Calculated properties

Task: estimate the PBEsol result for Hf3NbO8 [Pmm2, no. 25] (remark: doubtful).
Answer: mean density of states in a window of roughly ±0.4 eV centred on E_F 0.309 states/eV per atom

Task: estimate the LDA result for MgMn2Se4 [Fd-3m, no. 227] (remark: doubtful).
Answer: mean density of states in a window of roughly ±0.4 eV centred on E_F 0.820 states/eV per atom and spin polarisation in the vicinity of the Fermi level -69.49 %

Q: What does r2SCAN+rVV10 give for Ge3Hf3Si5W [P2, no. 3]?
A: The mean density of states in a window of roughly ±0.4 eV centred on E_F is 0.259 states/eV per atom.

Q: What does r2SCAN give for Mn3NPt [R-3m, no. 166] (pressurized to 8 GPa)?
A: The mean density of states in a window of roughly ±0.4 eV centred on E_F is 0.796 states/eV per atom and the maximum local spin moment is 2.864 μB.

Q: What does PBEsol give for EuSn3 [P4/mmm]?
A: The mean density of states in a window of roughly ±0.4 eV centred on E_F is 0.780 states/eV per atom and the maximum local spin moment is 6.512 μB.

Q: What does r2SCAN give for CoMnNi2 [Pmmm, no. 47] (uniaxially strained by +1% along [001])?
A: The mean density of states in a window of roughly ±0.4 eV centred on E_F is 0.864 states/eV per atom and the maximum local spin moment is 3.387 μB.

Q: What does PBEsol give for Ti3Ta3Al2C4 [P3m1]?
A: The mean density of states in a window of roughly ±0.4 eV centred on E_F is 0.319 states/eV per atom.

Q: What does RPBE give for C3HfNb4 [P63/mmc, no. 194] (under biaxial strain of -3% in the (0001) plane)?
A: The mean density of states in a window of roughly ±0.4 eV centred on E_F is 0.510 states/eV per atom.